Computed values

Formula; Space group; Case; lab value; Method; Remark; Result
TcNb2Se; P4/nmm; (001) surface; -; DFT-r2SCAN; -; work function φ 4.09 eV
Cd2Si3Se4S4; P-4; -; -; DFT-r2SCAN; -; cell volume per atom 25.1 Å³/atom
PtSiS; P2_13; temperature: 300, doping: 20; -; r2SCAN's bands with HSE06's correction to the gap (with spin-orbit coupling); -; calculated CBM − VBM energy difference with spin-orbit interaction (negative for overlap) 1.96 eV
WAl5GaBa4O16; I-4m2; (112) surface; -; DFT-r2SCAN; -; E_surf 1.09 J m⁻²
ScSiTe3; R-3; temperature: 900, bands: hse06, carriers: electrons, doping: 19; -; strained cells' levels (r2SCAN, without spin-orbit coupling); -; deformation potential Ξ of the conduction band 1.0 eV
Cu7Ni4Ti2VO14; C2/m; -; -; r2SCAN+U; the magnetic order is undecided; magnetic moment 0.29 μ_B/atom
GaV2O4F; C2/m; -; -; r2SCAN+U; -; ΔEf -2.52 eV atom⁻¹
K2SiS4; C2/c; -; -; DFT-r2SCAN; -; "shear modulus 6 GPa; tensile modulus 16 GPa"
SrMgMnO3; Imm2; -; -; r2SCAN+U; -; cell volume per atom 12.7 Å³/atom
Ga3Ir3NbTa2Li3; P3m1; -; -; DFT-HSE06; -; calculated band gap 1.28 eV
TiCl2; P6_3/mmc; -; TiCl2 (P-3m1): formation enthalpy -123 kcal/mol (298 K); optB86b-vdW; -; ΔEf -1.77 eV atom⁻¹
GaAgSi2P4; I-4; -; -; r2SCAN+rVV10; -; ΔEf -0.25 eV atom⁻¹
Cu4TeS3; I-42m; -; -; r2SCAN+rVV10; -; ΔEf -0.22 eV atom⁻¹
Ni3MgO4; Pm-3m; -; -; r2SCAN+U; -; "calculated density 5.99 g/cm3; decomposition energy (negative if stable) -4 meV/atom"
Rb2NiF5; P4/mmm; -; -; r2SCAN+U; -; "maximum on-site magnetic moment 0.91 μB; saturation magnetization 0.00 T; energy gain of the FM state over the most stable alternative spin configuration -73 meV per magnetic atom"
BeMgSe2; I-42d; temperature: 300; -; Boltzmann equation in PET-MAD, on a structure that the potential relaxed and DFT didn't; -; "relative weight of the Wigner coherence term in κ_lat at 300 K (BTE with an ML interatomic potential) 0.80 %; τ_4ph⁻¹/τ_tot⁻¹ for heat-carrying phonons at T = 300 K (machine-learned potential, Boltzmann equation) 8.2 %; κ-weighted median phonon MFP (MLIP, BTE, 300 K) 110.9 nm; MLIP lattice thermal conductivity in the a direction at 300 K from the phonon BTE 20.94 W/(m K); lattice thermal conductivity κb at 300 K from BTE calculations with an ML potential 20.94 W/(m K); c-axis phonon thermal conductivity κph at T = 300 K (Boltzmann transport equation, MLFF) 18.34 W/(m K)"